First-principles data

crystal	space group	functional	enthalpy of formation [eV/atom]
Ba3BeN2Se	P4/mmm	mBEEF	-1.1